Pt on Si's site in diamond cubic Si (Fd-3m) (neutral, 1e20 defects/cm³) was studied in r²SCAN + T-matrix and Boltzmann transport (remark: this method missed its lab check; rough, as its electronic state depends on the k-points; rough, as an atom is too loosely held to be harmonic), where its suppression of the phonon thermal conductivity at 300 K equals 83 % and its 1/κ_defective − 1/κ_pristine at 300 K equals 30 m K/kW.
the aqueous cleavage of the B-O bond of B(OH)2-OSi(OH)3 (a cluster model of borosilicate glass) by water (3 further explicit waters, in pure water, associative path) was studied in LC-ωPBE-D3(BJ)/SMD//B3LYP-D4 (remark: this method missed its lab check; the change with temperature is unreliable), where its lg(k/s⁻¹) per bond from Eyring theory in pure H2O at 80 °C equals 3.9 and its lg(k/s⁻¹) per bond from Eyring theory in pure H2O at 160 °C equals 3.8.
Within LAK on r²SCAN geometries, an O atom (bonded to 2 Ga and 1 Zn; 3.78 Å from the defect) at interstitial H (charge -1; as a hydroxyl; nearest metals Zn at 2.3 Å, In at 2.4 Å, Zn at 2.4 Å, Zn at 2.5 Å and Zn at 2.8 Å) in InGaZnO₄ in the amorphous phase (remark: such values missed their lab check; a learned potential made the glass; it may ionize in a larger cell; metals trap two of the electrons, and in HSE06 such forms are almost never as stable as charge +1; includes a lasting rearrangement of the glass) is found to have a C_Q (e²qQ/h) of ¹⁷O of 3.87 MHz.
Within r²SCAN-D4//ωB97X-D3(BJ), gaseous SiMe2(nBu) (name: butyldimethylsilicon) (remark: this method's mean absolute error is over its lab check's limit) is found to have an adiabatic electron affinity Eea of 0.77 eV.
the reaction AlBrI* → AlBr* + I* on Al-terminated Al3Ti(110) was studied in harmonic transition-state theory on optB88-vdW//rev-vdW-DF2 (remark: the same calculation in rev-vdW-DF2 missed its lab check on barriers), where its log10(k1/s⁻¹), forward step, T = 200 °C equals 10.1, its log10(k1/s⁻¹), forward step, T = 300 °C equals 10.5, its log10(k1/s⁻¹), forward step, T = 400 °C equals 10.8 and its log10 of the backward rate constant in site⁻¹ s⁻¹ at 300 °C and unit coverages equals 12.6.
An O atom (bonded to 1 In, 1 Ga and 2 Zn; 3.18 Å from the defect) at an O vacancy (charge 0; the missing O was bonded to 1 In, 1 Ga and 1 Zn; nearest metals Ga at 1.4 Å, Zn at 2.0 Å, In at 2.0 Å, In at 3.3 Å and Zn at 3.4 Å) in amorphous phase of In-Ga-Zn-O with 2:3:1 cation stoichiometry was studied in r2SCAN (remark: such values missed their lab check; a learned potential made the glass), where its C_Q (e²qQ/h) of ¹⁷O equals -2.74 MHz and its electric-field-gradient (EFG) asymmetry η equals 0.76.
the complexation of aqueous Ti(OH)₄(H₂O)₂ by NH₃ to form Ti(NH₃)(OH)₄ plus 2 H₂O was studied in r²SCAN-D4/SMD//B3LYP-D4 with 12 explicit outer waters (remark: not checked against measurements, and ωB97M-V/SMD's mean absolute error on binding constants is 1.8 log units), where its base-10 logarithm of the equilibrium constant at 25 °C equals 2.6.
Within HSE06, near-interface oxygen vacancy in a-Al₂O₃/a-SiO₂ (5.9 Å into the amorphous SiO2 from interface 2, at a site bonded to 2 Si) (remark: one site in one model; a metastable level; not converged with the cell's size; this method missed its lab check; includes rebonding) is found to have a Franck–Condon (vertical) transition level from charge +2 to +1, above Ev of a-Al₂O₃ of 5.39 eV, an E(q = +1, geometry of q = +2) − E(q = +1, relaxed geometry) of 2.45 eV, a Franck–Condon (vertical) transition level from charge +1 to +2, above Ev of a-Al₂O₃ of 0.80 eV, an E(q = +2, geometry of q = +1) − E(q = +2, relaxed geometry) of 2.13 eV and a 1D configuration coordinate offset ΔQ, charge states +2/+1 of 4.3 amu^½ Å.
The reaction N-H* + PH2(tBu) → N-PH(tBu)* + H2 (PH2(tBu) = (tert-butyl)phosphine) on a-Si₂N₂O with NH₂, OH and NH surface densities of 1.7, 3.4 and 3.4 nm⁻² (1.18 nm² cell, gas at 10 Pa) was studied in transition-state theory on rev-vdW-DF2//r²SCAN+rVV10 (remark: this method missed its lab check on sticking probabilities; its edge-sharing tetrahedra may be unusually reactive; one patch of a glass that a learned potential made; the slab has a lower form; with estimated vibrations), where its log10 of the net rate per site in s⁻¹ at 150 °C, ignoring competing reactions equals -21.2, its log10 of the net rate per site in s⁻¹ at 250 °C, ignoring competing reactions equals -17.2, its log10 of the net rate per site in s⁻¹ at 350 °C, ignoring competing reactions equals -14.5 and its log10 of the net rate per site in s⁻¹ at 450 °C, ignoring competing reactions equals -12.6.
The band of the antisymmetric N-H stretch of NH2 bonded to Si (one mode per cell) at the reacting site before the step N-HfCl3* + NH3 → N-HfCl2(NH2)* + HCl (earlier: HfCl4 binds at N-H and loses Cl as HCl) on β-Si₃N₄(0001) with surface densities of 6.0 nm⁻² for NH₂ and 6.0 nm⁻² for NH (1.5 nm² cell) was studied in PBEsol (remark: such values missed their lab check in r2SCAN+rVV10), where its vibrational frequency in the harmonic approximation equals 3547 cm⁻¹.
the reaction CH3C(C)CHC(C)CH3* → CH3C(C)CHC(C)CH2* + H* on Ru(0001) was studied in rev-vdW-DF2 (remark: this method missed its lab check), where its ETS − EIS, with the adsorbed reactant as initial state equals 1.02 eV.
An O atom (neighbours Ga at 1.89 Å (which has 3 O), Ga at 1.91 Å (4 O), Ga at 2.04 Å (5 O); 2.72 Å from the defect) at an O vacancy holding one H (charge 0; as H on metal; the missing O was bonded to 3 Ga; nearest metals Ga at 1.8 Å, Ga at 2.0 Å, Ga at 2.7 Å, Ga at 3.1 Å and Ga at 3.4 Å) in amorphous In-Ga oxide (In:Ga = 1:5) was studied in HSE06 on r²SCAN geometries (remark: not checked against measurements; a learned potential made the glass; this form is never the stable one in HSE06), where its ¹⁷O isotropic hyperfine coupling constant equals -96.0 MHz, its smallest-magnitude principal value of the ¹⁷O hyperfine tensor equals -83.0 MHz, its ¹⁷O hyperfine tensor eigenvalue of second-largest magnitude equals -84.0 MHz and its ¹⁷O hyperfine coupling Azz (largest-magnitude principal value) equals -121 MHz.
Within LDA, Cd-doped wurtzite ZnO with Cd on 25% of cation sites ((0001) film at -2% biaxial strain, one quasi-random Zn36Cd12O48 cell, single domain) (remark: the same calculation in r2SCAN+rVV10 missed its lab check; the gap is narrow, which makes responses unsure) is found to have a d33,eff of a clamped film along the film normal of 4.98 pm/V.
Within r²SCAN+rVV10, a substrate-free HfO₂ film with a thickness of 3 cation layers, cut parallel to the (111) plane of the polar Pca21 crystal (polar axis c, with 1 × (OH⁻ added on the positive face and H⁺ added on the negative face) per 45 Å² cell) (remark: not checked against measurements) is found to have a mean Bader charge of the cations in cation layer 1 from the face the polarization points toward of 2.65 e, a mean Bader charge of the cations in cation layer 2 from the face the polarization points toward of 2.66 e and a mean Bader charge of the cations in cation layer 3 from the face the polarization points toward of 2.64 e.
An O atom (bonded to 2 In and 2 Zn; 2.78 Å from the defect) at an O vacancy (charge 0; the missing O was bonded to 2 In and 3 Zn; nearest metals Zn at 1.7 Å, In at 2.0 Å, Zn at 2.2 Å, Zn at 2.6 Å and In at 2.6 Å) in amorphous indium-zinc oxide (1:1 In:Zn) was studied in r2SCAN (remark: such values missed their lab check; a learned potential made the glass), where its C_Q (e²qQ/h) of ¹⁷O equals -2.41 MHz and its electric-field-gradient (EFG) asymmetry η equals 0.47.
Within ωB97M-V//r²SCAN+rVV10, the etch step (*Si)SiF3 → *SiF + SiF2(g) (SiF2 leaving; once the site has reacted with 2 F2) on (100)-(2×1) Si₀.₅Ge₀.₅ with one F on each dimer atom (at a site where one Si atom starts bonded to F at 1.56, F at 1.59, F at 1.60, Si at 2.34 Å, 1.22 nm² cell) (remark: r2SCAN+rVV10 missed its lab check on desorption; one random arrangement of the alloy) is found to have a net reaction energy after product desorption of 2.32 eV.
the gas-phase dissociative electron attachment e⁻ + TiCl3(SMe) → TiCl2(SMe)⁻ + Cl was studied in CCSD(T)//ωB97X-D3(BJ) (remark: not checked against measurements; some of this molecule's thresholds have a large triples correction), where its 0 K thermochemical threshold energy equals 2.44 eV.
Within ωB97M-V//ωB97X-D3(BJ), gas-phase cleavage of the parent ion ReCl₃⁺ into the fragment ion ReCl₂⁺ and atomic Cl (remark: not checked against measurements) is found to have a ΔE of dissociation at 0 K of 3.87 eV.
the gas-phase reaction e + SnH₂(NH₂) → SnH(NH₂) + H⁺ + 2e was studied in r²SCAN-D4//ωB97X-D3(BJ) (remark: not checked against measurements), where its 0 K thermochemical threshold energy equals 15.20 eV.
the reaction WCl6* + B* → WCl5* + BCl* on W(110) was studied in optB88-vdW//rev-vdW-DF2 (remark: this method puts whole depositions too far uphill), where its ΔE of reaction with adsorbates at infinite separation equals -3.22 eV.
Within r²SCAN+rVV10, a Si atom (in H2ISi; bonded to 2 H and I, and to 3 Cu of the surface) of reacted SiH2I2 (split into H2ISi (on Cu) and I (on Cu)) on bare Cu(111) (coverage 1.14 per nm²) (remark: other products may be lower) is found to have a silicon–hydrogen bond length of 1.49 Å, a silicon–iodine bond length of 2.79 Å, a distance from Si to the nearest surface Cu atom of 2.37 Å, a length of the longest bond from silicon to surface copper of 2.52 Å and a vertical position with respect to the top non-H surface atom prior to adsorption of 2.0 Å.
SnO2 (P42/mnm) with Ta on 2.08% of the Sn sites (5.7×10²⁰ cm⁻³) (periodic array of neutral dopants, at the undoped r2SCAN lattice, no spin-orbit coupling) was studied in r2SCAN (remark: not checked against measurements), where its free-electron count per dopant equals 1.
Within PBEsol on r²SCAN+rVV10 geometries, wurtzite AlN with Si replacing Al at the 180° domain wall on (213̄0) (an IDB* with a kink every 2½ cells, whose step moves those kinks, at -2% biaxial strain across the polar axis, charge +1, one defect per 81 Å² of wall) (remark: not checked against measurements; uncorrected for its images' field, which can attract the wall) is found to have a defect–wall interaction energy, with attraction counted as positive of 0.102 eV and an absolute energy difference between the two domains of 0.000 eV.
the gas-phase dissociative ionization e⁻ + Cu(NH2)(acac) → Cu(acac)⁺ + NH2 + 2 e⁻ (acac: acetylacetonato) was studied in ωB97M-V//ωB97X-D3(BJ) (remark: not checked against measurements), where its 0 K thermochemical threshold energy equals 10.08 eV.
Within r2SCAN, the Ge vacancy at the Lomer dislocation in Ge (Fd3̄m) (Burgers vector 1/2⟨110⟩, line along ⟨110⟩, glide plane (001), core structure: 5/7 ring, one defect per 16.1 Å of line) (remark: this method missed its lab check in Si; the clean dislocation would itself be charged; the crystal between the cell's cores is strongly sheared) is found to have a defect–dislocation binding energy for q = 0, positive for attraction of 1.33 eV.
the reaction of surface-bound MoI₂ with one hydrogen adatom that leaves MoI and HI adsorbed on the Mo/N-terminated (001) face of beta-phase Mo₂N was studied in RPBE//rev-vdW-DF2 (remark: the program warned about an electronic state; probably too high; only an estimate, as no saddle converged), where its ΔE‡ from the separately adsorbed reactants equals 2.29 eV.
HF-induced splitting of Si(OH)₃-OSi(OH)₃ (SiO₂ model cluster) at its Si–O bond with H₃O⁺ as co-reactant under aqueous conditions (3 further explicit waters, etchant at 1 mol/L, its parts already together, associative path) was studied in r²SCAN-D4/SMD//B3LYP-D4 (remark: this method missed its lab check), where its relative free energy ΔG of the adduct INT3 at 25 °C with the separated reactants as reference equals 36.0 kJ/mol and its ΔG(separated reactants → product complex) at 25 °C equals 6.8 kJ/mol.
Cd_C in beta-SiC (charge +1, 3 unpaired electrons, no free-carrier scattering, 1e20 defects/cm³) was studied in HSE06 (partly with r²SCAN force constants) + T-matrix and Boltzmann transport (remark: the same calculation in r2SCAN missed its lab check on dopants that give free carriers; the defect's scattering is probably a little low; leaves out scattering by the defect's spin or reorientation; from a small supercell, whose images affect the defect strongly), where its average phonon-defect scattering rate at 2 THz due to force-constant changes only equals 0.28 ns⁻¹, its average phonon-defect scattering rate at 3 THz due to force-constant changes only equals 1.9 ns⁻¹, its average phonon-defect scattering rate at 4 THz due to force-constant changes only equals 17 ns⁻¹, its average phonon-defect scattering rate at 6 THz due to force-constant changes only equals 67 ns⁻¹, its average phonon-defect scattering rate at 8 THz due to force-constant changes only equals 150 ns⁻¹ and its average phonon-defect scattering rate at 12 THz due to force-constant changes only equals 130 ns⁻¹.
Within scalar-relativistic r²SCAN, an isolated pair of neutral F and S atoms (lowest electronic state found, classical scattering by the repulsive part of the potential, by centre-of-mass energy) (remark: not checked against measurements) is found to have a σMT(E = 100 eV) of 2.05 Å², a σMT(E = 300 eV) of 1.23 Å², a σMT(E = 1000 eV) of 0.526 Å² and a σMT(E = 3000 eV) of 0.210 Å².
the reaction CO* → C* + O* on Sc/Si-terminated ScSi(010) (axes c < a < b) was studied in harmonic transition-state theory on optB88-vdW//rev-vdW-DF2 (remark: the same calculation in rev-vdW-DF2 missed its lab check on barriers; the program warned about an electronic state), where its log10(k1/s⁻¹), forward step, T = 200 °C equals 7.0, its log10(k1/s⁻¹), forward step, T = 300 °C equals 7.9, its log10(k1/s⁻¹), forward step, T = 400 °C equals 8.6, its log10 of the backward rate constant in site⁻¹ s⁻¹ at 300 °C and unit coverages equals 3.9 and its log10 of the reactive sticking probability at 300 °C equals 0.0.
gaseous AlOI (name: iodooxoaluminium) was studied in ωB97X-D3(BJ), where its Hirshfeld charge of the aluminum atom equals 0.61 e, its Hirshfeld charge of the oxygen atom equals -0.58 e and its Hirshfeld charge of the iodine atom equals -0.03 e.
a pair of neutral Ar and Cs atoms in vacuum (lowest electronic state found) was studied in scalar-relativistic r²SCAN, where its highest occupied molecular orbital (HOMO) energy at r = 0.25 Å equals -3.83 eV, its highest occupied molecular orbital (HOMO) energy at r = 0.3 Å equals -4.13 eV, its highest occupied molecular orbital (HOMO) energy at r = 0.35 Å equals -4.00 eV, its highest occupied molecular orbital (HOMO) energy at r = 0.4 Å equals -3.83 eV, its highest occupied molecular orbital (HOMO) energy at r = 0.45 Å equals -4.47 eV and its highest occupied molecular orbital (HOMO) energy at r = 0.5 Å equals -4.02 eV.